| compound | space group | theory | result |
|---|---|---|---|
| Mo4TcO14 | R-3m | r²SCAN+U | magnetisation μ₀M with spins free to rotate 0.00 T; m_net per magnetic atom (spins free to rotate) 0.00 μ_B |
| Mn3C2N | P-6m2, no. 187 | r2SCAN meta-GGA | magnetisation μ₀M with spins free to rotate 0.00 T; E_FM − E_min (minimum over collinear and non-collinear orders) 122 meV per magnetic atom |
| Fe3WO6 | Pa-3, no. 205 | r²SCAN+U | magnetisation μ₀M with spins free to rotate 0.00 T; E_FM − E_min (minimum over collinear and non-collinear orders) 33 meV per magnetic atom |
| Mg2Fe2O5 | P-3m1, no. 164 | r2SCAN meta-GGA | magnetisation μ₀M with spins free to rotate 0.00 T; m_net per magnetic atom (spins free to rotate) 0.00 μ_B |
| CuFeO2 | P3m1, no. 156 | r²SCAN+U | magnetisation μ₀M with spins free to rotate 0.00 T; m_net per magnetic atom (spins free to rotate) 0.00 μ_B |
| YFeO3 | P63cm | r2SCAN meta-GGA | magnetisation μ₀M with spins free to rotate 0.00 T; m_net per magnetic atom (spins free to rotate) 0.00 μ_B |
| Fe2MoO6 | R3m, no. 160 | r2SCAN meta-GGA | magnetisation μ₀M with spins free to rotate 0.00 T; E_FM − E_min (minimum over collinear and non-collinear orders) 292 meV per magnetic atom |
| ordered Ba1.5Sr0.5HfReO6 | Pn-3m, no. 224 | r2SCAN meta-GGA | magnetisation μ₀M with spins free to rotate 0.00 T; E_FM − E_min (minimum over collinear and non-collinear orders) 121 meV per magnetic atom |